zincite (ZnO), nearest-neighbor Cu_Zn–Li_Zn pair, charge -1, spin 1/2, about Cs symmetry, nucleus: Li with 4 O at 1.96 to 2.03 Å, part of the defect, 3.12 Å from the atom with the most spin by r²SCAN on HSE06 geometries → ⁷Li isotropic hyperfine coupling constant -0.04 MHz, dipolar HFCC A_dip of ⁷Li (A∥ = A_iso + 2A_dip) 1.03 MHz, nuclear quadrupole coupling constant of lithium-7 -0.04 MHz, ∫(ρ↑ − ρ↓) dV over the atom's Voronoi cell 0.002 electrons
B1 MgO, nearest-neighbor Li_Mg–Li_Mg pair, charge -1, spin 1/2, about C2v symmetry, nucleus: Li with 5 O at 2.02 to 2.19 Å, part of the defect, 2.33 Å from the atom with the most spin, mean of 2 alike by hybrid DFT (HSE06) (remark: HSE06, which gave the structure, may spread the hole too far) → ⁷Li isotropic hyperfine coupling constant -3.56 MHz, dipolar HFCC A_dip of ⁷Li (A∥ = A_iso + 2A_dip) 1.82 MHz, nuclear quadrupole coupling constant of lithium-7 -0.06 MHz, ∫(ρ↑ − ρ↓) dV over the atom's Voronoi cell -0.001 electrons
α-GaN, nearest-neighbor Fe_Ga–Liᵢ pair, charge 0, spin 2, about Cs symmetry, nucleus: Li with 3 N at 1.89 to 1.98 Å, 1 Fe at 2.33 Å and 5 Ga at 2.34 to 2.45 Å, part of the defect, 2.33 Å from the atom with the most spin by r²SCAN on HSE06 geometries → ⁷Li isotropic hyperfine coupling constant -0.89 MHz, dipolar HFCC A_dip of ⁷Li (A∥ = A_iso + 2A_dip) 1.98 MHz, nuclear quadrupole coupling constant of lithium-7 -0.28 MHz, ∫(ρ↑ − ρ↓) dV over the atom's Voronoi cell -0.003 electrons
low quartz (SiO₂), nearest-neighbor Sn_Si–Liᵢ pair, charge 0, spin 1/2, about C1 symmetry, nucleus: Li with 4 O at 1.83 to 2.00 Å and 1 Si at 2.59 Å, part of the defect, 2.9 Å from the atom with the most spin by r²SCAN on HSE06 geometries → ⁷Li isotropic hyperfine coupling constant 1.07 MHz, dipolar HFCC A_dip of ⁷Li (A∥ = A_iso + 2A_dip) 0.90 MHz, nuclear quadrupole coupling constant of lithium-7 -0.15 MHz, ∫(ρ↑ − ρ↓) dV over the atom's Voronoi cell 0.003 electrons
β-Ga₂O₃, nearest-neighbor Li_Ga–Si_Ga pair, charge +1, spin 1, on the Ga site with 4 O at a mean 1.84 Å and the Ga site with 4 O at a mean 1.84 Å, about C1 symmetry, nucleus: Li with 4 O at 1.84 to 1.97 Å, part of the defect, 1.97 Å from the atom with the most spin by PBEsol on HSE06 geometries → ⁷Li isotropic hyperfine coupling constant -2.29 MHz, dipolar HFCC A_dip of ⁷Li (A∥ = A_iso + 2A_dip) -1.18 MHz, nuclear quadrupole coupling constant of lithium-7 -0.12 MHz, ∫(ρ↑ − ρ↓) dV over the atom's Voronoi cell -0.005 electrons
monoclinic HfO₂, nearest-neighbor Si_Hf–Liᵢ pair, charge 0, spin 1/2, about C1 symmetry, nucleus: Li with 5 O at 1.90 to 2.21 Å, 1 Si at 2.36 Å and 4 Hf at 2.63 to 2.80 Å, part of the defect, 2.36 Å from the atom with the most spin by hybrid DFT (HSE06) (remark: this charge is never the stable one) → ⁷Li isotropic hyperfine coupling constant 28.7 MHz, dipolar HFCC A_dip of ⁷Li (A∥ = A_iso + 2A_dip) 5.49 MHz, nuclear quadrupole coupling constant of lithium-7 -0.11 MHz, ∫(ρ↑ − ρ↓) dV over the atom's Voronoi cell 0.119 electrons, spin-up minus spin-down s occupation in the atom's PAW sphere 0.003 electrons, p contribution to the site's PAW-sphere spin magnetisation 0.010 electrons